First-principles data

Formula; System; Theory; Remark; Relative electronic energy of the quintet (singlet = 0) [eV]
gaseous FeF2(CO)4; name: tetracarbonyldifluoroiron; PBE0-D3(BJ)//ωB97X-D3(BJ); a ground state's spin is unsure; 0.13
gaseous CoH2Cl; name: chlorodihydridocobalt; r2SCAN-D4//ωB97X-D3(BJ); "a ground state's spin is unsure; a species has a lower, rearranged form"; 0.10
gaseous FeCl2(CO)4; name: tetracarbonyldichloroiron; r2SCAN-D4//ωB97X-D3(BJ); -; 1.65